Simulation summary

Formula; Symmetry; System; Functional; Result; observed
SrAl2TiO6; P4/mmm; -; PBE; "calculated density 4.686 g/cm^3; mean nearest-neighbour (NN) spacing 1.980 Å; unit cell dimension a 3.700 Å; cell parameter along the c axis 7.388 Å; ⟨d⟩ from the Ti site to its 12 NNs 2.499 Å"; -
ZrWNi; Imma; AFM, alternating (010) planes; PBE; "calculated density 11.20 g/cm^3; mean nearest-neighbour (NN) spacing 2.711 Å"; -
Ba2LaRuO6; R-3; -; r²SCAN; "calculated density 6.467 g/cm^3; mean nearest-neighbour (NN) spacing 2.165 Å; unit cell dimension a 6.083 Å; cell parameter along the c axis 14.68 Å; ⟨d⟩ from the Ba site to its 6 NNs 2.881 Å"; -
Sc3C2F; P-3m1; P-3m1 configuration, 17% heteroatomic pairs; r²SCAN; "calculated density 3.669 g/cm^3; mean nearest-neighbour (NN) spacing 2.329 Å; unit cell dimension a 3.277 Å; cell parameter along the c axis 17.31 Å"; -
Sr2ZrRuO6; P4/mbm; -; LDA; "calculated density 6.228 g/cm^3; mean nearest-neighbour (NN) spacing 2.100 Å; unit cell dimension a 5.527 Å; cell parameter along the c axis 8.091 Å"; -
InAlN2; Pmc21; -; PBEsol; "calculated density 5.543 g/cm^3; mean nearest-neighbour (NN) spacing 1.957 Å; unit cell dimension a 3.293 Å; b-axis length 5.754 Å; cell parameter along the c axis 5.371 Å; ⟨d⟩ from the N site to its 4 NNs 2.028 Å"; -
Nb3Cu; Pm-3m; -; r²SCAN; "calculated density 8.613 g/cm^3; mean nearest-neighbour (NN) spacing 2.857 Å; unit cell dimension a 4.041 Å; ⟨d⟩ from the Nb site to its 12 NNs 2.857 Å"; -
TlAlBi2; P4/mmm; -; PBEsol; "calculated density 9.792 g/cm^3; mean nearest-neighbour (NN) spacing 3.339 Å; unit cell dimension a 4.721 Å; cell parameter along the c axis 4.940 Å; ⟨d⟩ from the Al site to its 12 NNs 3.391 Å"; -
defect chalcopyrite CdGa2S4; I-4; -; PBE; "calculated density 3.822 g/cm^3; mean nearest-neighbour (NN) spacing 2.347 Å; unit cell dimension a 5.644 Å; cell parameter along the c axis 10.37 Å; ⟨d⟩ from the S site to its 3 NNs 2.396 Å"; density 4.03 g/cm³ (defect chalcopyrite), a = 5.577, c = 10.08 Å (thiogallate)
BaSrHfTiO6; Pmmm; -; PBEsol; "calculated density 6.919 g/cm^3; mean nearest-neighbour (NN) spacing 2.156 Å; unit cell dimension a 4.052 Å; b-axis length 5.692 Å; cell parameter along the c axis 5.695 Å; ⟨d⟩ from the Hf site to its 6 NNs 2.053 Å"; -
NaBiRu2O6; Cmm2; -; PBE; "calculated density 7.056 g/cm^3; mean nearest-neighbour (NN) spacing 2.041 Å; unit cell dimension a 8.002 Å; b-axis length 8.260 Å; cell parameter along the c axis 3.775 Å; shortest Ru–X distance (X any atom) 1.870 Å"; -
CdZnS2; P-3m1; -; rev-vdW-DF2; "calculated density 4.504 g/cm^3; mean nearest-neighbour (NN) spacing 2.442 Å; unit cell dimension a 4.192 Å; cell parameter along the c axis 11.72 Å; ⟨d⟩ from the S site to its 4 NNs 2.512 Å"; -
zinc-blende GaSb; F-43m; +0.75% biaxial strain in the (110) plane; PBE; "calculated density 5.243 g/cm^3; mean nearest-neighbour (NN) spacing 2.696 Å; minimum distance from Ga to its nearest neighbors 2.696 Å; d_max from Ga to its first coordination shell 2.705 Å; (110) out-of-plane strain -0.419 %"; unstrained GaSb (F-43m): density 5.6137 g/cm³ (single crystal, 298 K)
Sc3Y3AlN7; Cm; -; r²SCAN; "calculated density 4.994 g/cm^3; mean nearest-neighbour (NN) spacing 2.214 Å; unit cell dimension a 14.55 Å; b-axis length 3.250 Å; cell parameter along the c axis 8.077 Å; conventional-cell β 113.5 deg"; -
Hg2SbI; P3m1; -; PBEsol; "calculated density 8.409 g/cm^3; mean nearest-neighbour (NN) spacing 2.893 Å; unit cell dimension a 4.335 Å; cell parameter along the c axis 7.884 Å; ⟨d⟩ from the Sb site to its 6 NNs 2.923 Å"; -
NiCuSn2; Pnnm; -; PBE; "calculated density 8.173 g/cm^3; mean nearest-neighbour (NN) spacing 2.608 Å; unit cell dimension a 5.120 Å; b-axis length 7.034 Å; cell parameter along the c axis 4.058 Å; ⟨d⟩ from the Ni site to its 8 NNs 2.640 Å"; -
CdHgTe2; R3m; -; PBE; "calculated density 6.450 g/cm^3; mean nearest-neighbour (NN) spacing 2.872 Å; unit cell dimension a 4.698 Å; cell parameter along the c axis 22.96 Å; shortest Hg–X distance (X any atom) 2.877 Å"; -
CuSn; P4/mmm; -; PBE; "calculated density 7.929 g/cm^3; mean nearest-neighbour (NN) spacing 2.933 Å; unit cell dimension a 3.194 Å; cell parameter along the c axis 3.740 Å; ⟨d⟩ from the Sn site to its 12 NNs 3.020 Å"; -
AgSn2As2; R-3m; -; r²SCAN; "calculated density 6.895 g/cm^3; mean nearest-neighbour (NN) spacing 2.745 Å; unit cell dimension a 3.999 Å; cell parameter along the c axis 25.83 Å; ⟨d⟩ from the Ag site to its 6 NNs 2.850 Å"; -
Mn2PI; R-3m; -; PBE; "calculated density 5.493 g/cm^3; mean nearest-neighbour (NN) spacing 2.597 Å; unit cell dimension a 3.837 Å; cell parameter along the c axis 19.04 Å; ⟨d⟩ from the I site to its 6 NNs 3.113 Å"; -
Cu2AgAl2; R-3m; -; PBEsol; "calculated density 6.816 g/cm^3; mean nearest-neighbour (NN) spacing 2.587 Å; unit cell dimension a 2.782 Å; ⟨d⟩ from the Cu site to its 12 NNs 2.660 Å"; -
InGaSb2; P3m1; -; PBE; "calculated density 5.339 g/cm^3; mean nearest-neighbour (NN) spacing 2.755 Å; unit cell dimension a 4.533 Å; cell parameter along the c axis 22.45 Å; ⟨d⟩ from the Sb site to its 4 NNs 2.787 Å"; -
Pb3Ge5; Pmm2; -; r²SCAN; "calculated density 6.956 g/cm^3; mean nearest-neighbour (NN) spacing 2.605 Å; unit cell dimension a 4.365 Å; b-axis length 8.543 Å; cell parameter along the c axis 6.305 Å; ⟨d⟩ from the Pb site to its 4 NNs 2.789 Å"; -
NbMo; Pm-3m; -; PBEsol; "calculated density 9.649 g/cm^3; mean nearest-neighbour (NN) spacing 2.764 Å; unit cell dimension a 3.191 Å; ⟨d⟩ from the Nb site to its 8 NNs 2.764 Å"; -